Calculated properties

## Ir2Si (space group Pnma)
optB86b-vdW results
density of states within about 0.4 eV of the Fermi level: 0.493 states/eV per atom